First-principles data

## monoclinic Sc$_{6}$GeAs$_{3}$S$_{2}$ [C2/m]
r2SCAN results
Sc-3d N(E$_{F}$) per eV per Sc atom: 0.32
Ge-4s N(E$_{F}$) per eV per Ge atom: 0.001
Ge-4p N(E$_{F}$) per eV per Ge atom: 0.17
As-4s N(E$_{F}$) per eV per As atom: 0.001
As-4p N(E$_{F}$) per eV per As atom: 0.064
S-3p N(E$_{F}$) per eV per S atom: 0.036

## NiRu2Ir3 [C2/m]
r2SCAN results
Ni-3d N(E$_{F}$) per eV per Ni atom: 0.87
Ru-4d N(E$_{F}$) per eV per Ru atom: 0.90
Ir-5d N(E$_{F}$) per eV per Ir atom: 0.76

## Pt7GaGe2Bi2 [I4/mmm]
r2SCAN results
Bi-6p N(E$_{F}$) per eV per Bi atom: 0.49

## Sr2Pd5Cu5 [Pmmm]
r2SCAN results
Sr-4d N(E$_{F}$) per eV per Sr atom: 0.22
Pd-4d N(E$_{F}$) per eV per Pd atom: 0.20
Cu-3d N(E$_{F}$) per eV per Cu atom: 0.083

## orthorhombic MoIr$_{2}$ [Cmcm]
r2SCAN results
Mo-4d N(E$_{F}$) per eV per Mo atom: 0.50
Ir-5d N(E$_{F}$) per eV per Ir atom: 0.65

## rhombohedral LaMg$_{2}$Cu$_{2}$Sn$_{2}$ [R$\bar{3}$m]
r2SCAN results
La-5d N(E$_{F}$) per eV per La atom: 0.78
La-4f N(E$_{F}$) per eV per La atom: 0.064
Cu-3d N(E$_{F}$) per eV per Cu atom: 0.049
Sn-5s N(E$_{F}$) per eV per Sn atom: 0.006
Sn-5p N(E$_{F}$) per eV per Sn atom: 0.13

## trigonal BaCaPd$_{2}$Ga$_{2}$ [P$\bar{3}$m1]
r2SCAN results
Ba-5d N(E$_{F}$) per eV per Ba atom: 0.50
Ca-3d N(E$_{F}$) per eV per Ca atom: 0.31
Pd-4d N(E$_{F}$) per eV per Pd atom: 0.16
Ga-4s N(E$_{F}$) per eV per Ga atom: 0.045
Ga-4p N(E$_{F}$) per eV per Ga atom: 0.72

## monoclinic Ni$_{8}$GaSi$_{2}$ [C2/m]
r2SCAN results
Ni-3d N(E$_{F}$) per eV per Ni atom: 0.68
Ga-4s N(E$_{F}$) per eV per Ga atom: 0.071
Ga-4p N(E$_{F}$) per eV per Ga atom: 0.23
Si-3p N(E$_{F}$) per eV per Si atom: 0.27

## orthorhombic Ti$_{11}$Co$_{4}$Al$_{9}$ [Cmmm]
r2SCAN results
Ti-3d N(E$_{F}$) per eV per Ti atom: 0.74
Co-3d N(E$_{F}$) per eV per Co atom: 0.30
Al-3p N(E$_{F}$) per eV per Al atom: 0.12

## trigonal Ca$_{2}$PtGa$_{6}$ [P$\bar{3}$m1]
r2SCAN results
Ca-3d N(E$_{F}$) per eV per Ca atom: 0.35
Pt-5d N(E$_{F}$) per eV per Pt atom: 0.36
Ga-4s N(E$_{F}$) per eV per Ga atom: 0.078
Ga-4p N(E$_{F}$) per eV per Ga atom: 0.31

## tetragonal Ti$_{4}$MnPd [P4/mmm]
r2SCAN results
Ti-3d N(E$_{F}$) per eV per Ti atom: 1.01
Mn-3d N(E$_{F}$) per eV per Mn atom: 1.29
Pd-4d N(E$_{F}$) per eV per Pd atom: 0.19

## Nb4Rh [R-3m]
r2SCAN results
Nb-4d N(E$_{F}$) per eV per Nb atom: 0.71
Rh-4d N(E$_{F}$) per eV per Rh atom: 0.55